Computed values

amorphous In-Ga-Zn oxide (In:Ga:Zn = 1:2:1), Ga atom (bonded to 4 O; 2.75 Å from the defect) at interstitial H (charge -1; as H on metal; nearest metals Ga at 1.6 Å, Zn at 2.6 Å, Ga at 2.8 Å, Zn at 2.9 Å and In at 3.0 Å) by r2SCAN meta-GGA (remark: such values missed their lab check; a learned potential made the glass; usually not the lowest form at this charge; includes a lasting rearrangement of the glass; the sign means little, as η is near 1) → quadrupole interaction constant C_Q of the ⁷¹Ga nucleus 19.3 MHz, asymmetry η_Q of the quadrupole coupling tensor 0.98